CoFeO4V in Imma; r2SCAN+U; site magnetic moment (max.): 3.96 μB; net magnetization: 0.00 T; E(lowest non-FM order) − E(FM): -89 meV per magnetic atom
CsCrCl3 in Pm-3m; r2SCAN+rVV10; site magnetic moment (max.): 3.55 μB; net magnetization: 0.37 T; magnitude of the spin polarization at the Fermi level: 100 %; E(lowest non-FM order) − E(FM): 34 meV per magnetic atom [observed: CsCrCl3 (phase not stated): ordered moment = 3.2 μB (for Cr, neutron diffraction)]
CrI3Rb in C2/c; r2SCAN+rVV10; site magnetic moment (max.): 3.67 μB; net magnetization: 0.00 T; E(lowest non-FM order) − E(FM): -11 meV per magnetic atom
CuMnO4V in Imma; r2SCAN+U; site magnetic moment (max.): 3.48 μB; net magnetization: 0.79 T; magnitude of the spin polarization at the Fermi level: 100 %; E(lowest non-FM order) − E(FM): 13.4 meV per magnetic atom
Cl3CrRb in C2/m; r2SCAN+U+rVV10; site magnetic moment (max.): 3.42 μB; net magnetization: 0.00 T; E(lowest non-FM order) − E(FM): -39 meV per magnetic atom
U3ZrP2N4 in P-3m1; r²SCAN; site magnetic moment (max.): 1.07 μB; net magnetization: 0.00 T; magnitude of the spin polarization at the Fermi level: 0.0 %; E(lowest non-FM order) − E(FM): -6 meV per magnetic atom
Ag2Br4Co in I-42m; r2SCAN+rVV10; site magnetic moment (max.): 2.49 μB; net magnetization: 0.00 T; E(lowest non-FM order) − E(FM): -2 meV per magnetic atom
Co14Pb7Te6Zr13 in R3; r²SCAN; site magnetic moment (max.): 1.65 μB; net magnetization: 0.00 T; E(lowest non-FM order) − E(FM): -3 meV per magnetic atom
FeMn4Sb5 in P6_3/mmc; r²SCAN; site magnetic moment (max.): 3.91 μB; net magnetization: 0.98 T; magnitude of the spin polarization at the Fermi level: 31 %; E(lowest non-FM order) − E(FM): 28 meV per magnetic atom
MnO6Pa2 in Immm; r2SCAN+U; site magnetic moment (max.): 4.43 μB; net magnetization: 0.00 T; E(lowest non-FM order) − E(FM): -3 meV per magnetic atom
As2Mn in Pnnm; r²SCAN; site magnetic moment (max.): 3.26 μB; net magnetization: 0.00 T; magnitude of the spin polarization at the Fermi level: 0.0 %; E(lowest non-FM order) − E(FM): -34 meV per magnetic atom
Cl2FTi in P4_2/mmc; HSE06+D3; site magnetic moment (max.): 0.67 μB; net magnetization: 0.00 T; E(lowest non-FM order) − E(FM): 0.0 meV per magnetic atom